First-principles data

formula  symmetry  case  theory  remark  result
V5P3  #193  neutral C in an interstitial position, 32-atom cell  DFT-HSE06  -  DOS within ~0.4 eV of E_F 0.579 states/eV per atom
Au2Cu2Sn  #127  neutral Au vacancy defect, 30-atom cell  MGGAC  -  DOS within ~0.4 eV of E_F 0.270 states/eV per atom
SrMgPdSi2  I-4m2  -  DFT-HSE06  -  DOS within ~0.4 eV of E_F 0.272 states/eV per atom
Sc4Pt2NiZn  #166  -  mBEEF  -  DOS within ~0.4 eV of E_F 0.620 states/eV per atom
Mn5FeGeGa  #38  -  DFT-PBEsol  -  DOS within ~0.4 eV of E_F 1.203 states/eV per atom; spin polarization around the Fermi energy 36.27 %; maximum local spin moment 1.583 μ_B; alloy formation enthalpy from the Amm2 parent compounds Mn6GeGa and Fe6GeGa -5.232 meV atom⁻¹
Ta2NbVN4  #25  C-for-N substitution (next to 1 Nb, 3 Ta and 2 V), 1 in 16  MS1  -  DOS within ~0.4 eV of E_F 0.251 states/eV per atom
La2Ir4CuGa3  P-4m2  neutral Ir vacancy (site 1 of 3), 30-atom cell  optB88-vdW  -  DOS within ~0.4 eV of E_F 0.494 states/eV per atom
Au4In7Bi  #215  neutral In vacancy defect (site 2 of 3), 24-atom cell  DFT-r2SCAN  -  DOS within ~0.4 eV of E_F 0.339 states/eV per atom
Ti3SnC  #63  neutral Sn vacancy defect, 30-atom cell  r²SCAN+SOC  -  DOS within ~0.4 eV of E_F 0.708 states/eV per atom
NdFe4Al8  #139  neutral Fe on the Al site (14-fold site), 26-atom cell  rMS-RPBEl  -  DOS within ~0.4 eV of E_F 0.588 states/eV per atom; spin polarization around the Fermi energy -20.45 %; net μ_spin per cell 21.95 μ_B; maximum local spin moment 2.717 μ_B
Bi3Sb2Se2  #2  -  DFT-PBEsol  -  DOS within ~0.4 eV of E_F 0.331 states/eV per atom
La3YSi4  #38  -  DFT-PBEsol  -  DOS within ~0.4 eV of E_F 0.683 states/eV per atom; G_Hill 51.06 GPa; VRH Young's modulus 125.2 GPa; Γ-point frequency of the computational cell's topmost phonon branch 364.8 1/cm; alloy formation enthalpy from the Cmcm parent compounds LaSi and YSi 8.010 meV atom⁻¹; Poisson's ratio from the Hill-averaged bulk and shear moduli 0.226
Ir3PtGe4  #6  neutral interstitial Ge, 32-atom cell  vdW-DF-C09  -  DOS within ~0.4 eV of E_F 0.210 states/eV per atom
Ga4N3As  Pmn21  neutral Ga vacancy (site 1 of 4), 32-atom cell  DFT (LDA)  -  DOS within ~0.4 eV of E_F 0.235 states/eV per atom
AgAu11Zn6Ga12  P31m  -  WC  -  DOS within ~0.4 eV of E_F 0.355 states/eV per atom
VTe2  #164  Sn-for-vanadium substitution, 1 in 9  r²SCAN+rVV10  -  DOS within ~0.4 eV of E_F 0.679 states/eV per atom; spin polarization around the Fermi energy 48.36 %; net μ_spin per cell 11.97 μ_B; maximum local spin moment 1.832 μ_B
ordered Hf0.25Zr0.75  #25  -  DFT-PBEsol  -  DOS within ~0.4 eV of E_F 1.137 states/eV per atom
4H-Ag  #194  -  TASK  doubtful  DOS within ~0.4 eV of E_F 0.263 states/eV per atom
Y4AsSe3  #221  Cl-for-Se substitution, 1 in 12  DFT-PBEsol  -  DOS within ~0.4 eV of E_F 0.456 states/eV per atom
IrCo5  P-62m  Zn substituting for Co (next to 9 Co and 3 Ir), 1 in 30  DFT-PBEsol  -  DOS within ~0.4 eV of E_F 1.198 states/eV per atom; spin polarization around the Fermi energy -11.55 %; maximum local spin moment 1.691 μ_B
Ni3CuS8  #148  Zn-for-Ni substitution, 1 in 6  DFT-PBEsol  doubtful: the cells may be in different spin or electronic states, so their differences needn't come from the stated change  DOS within ~0.4 eV of E_F 0.562 states/eV per atom
Ta2Co  I4/mcm  Ge substituting for Ta, 1 in 16  DFT-r2SCAN  -  DOS within ~0.4 eV of E_F 0.865 states/eV per atom
Ta9V3Nb2  #1  -  v2-sregTM  -  DOS within ~0.4 eV of E_F 1.435 states/eV per atom
TaRuCoAl  F-43m  Zn substituting for Al, 1 in 8  DFT-HSE06  -  DOS within ~0.4 eV of E_F 0.247 states/eV per atom; spin polarization around the Fermi energy 98.59 %; net μ_spin per cell 7 μ_B; maximum local spin moment 1.509 μ_B
diamond-cubic Ge  #227  Te substitutional, 1 in 32  DFT-PBEsol  -  DOS within ~0.4 eV of E_F 0.226 states/eV per atom
NbV2  #227  neutral H in an interstitial position, 24-atom cell  DFT-HSE06  -  DOS within ~0.4 eV of E_F 0.948 states/eV per atom
LaScGa6  P4/mmm  neutral N interstitial, 32-atom cell  DFT (LDA)  -  DOS within ~0.4 eV of E_F 0.434 states/eV per atom
Nb3C2  #167  neutral H in an interstitial position, 40-atom cell  DFT-PBEsol  -  DOS within ~0.4 eV of E_F 0.428 states/eV per atom
Ge5SnSiC  #8  -  WC  -  DOS within ~0.4 eV of E_F 0.159 states/eV per atom
CuCr2O4  Fd-3m  Ni substituting for Cr, 12.5% Ni  DFT-r2SCAN  doubtful  DOS within ~0.4 eV of E_F 0.443 states/eV per atom; spin polarization around the Fermi energy 99.64 %; net μ_spin per cell 18 μ_B; maximum local spin moment 2.433 μ_B
Mo2Ir5Pt  #38  Nb-for-Mo substitution (site 2 of 2), 1 in 8  DFT-HSE06  -  DOS within ~0.4 eV of E_F 0.532 states/eV per atom
IrRhIn2  #123  Ni-for-Rh substitution, 1 in 8  DFT-r2SCAN  -  DOS within ~0.4 eV of E_F 0.424 states/eV per atom